Nb2VTaC2N2 [Pm] (m/n superlattice, m = 1, n = 1) was studied in MACE-MPA-0 (machine-learned potential), where its formation energy equals -0.6 eV per atom.

Within DFT-PBEsol, Sn4SSe2Te [Pmmm] is found to have a formation energy of -0.4 eV per atom.

Within HSE06@PBE, a 2D form of dithallium oxide (Tl2O) (two monolayers stacked with a 180° twist, thallium above deeper-lying thallium) is found to have an electron affinity of 3.9 eV.

Within MACE-MPA-0 (machine-learned potential), Hf3Ti intermetallic [P4/mmm] is found to have a formation energy of 0.1 eV per atom.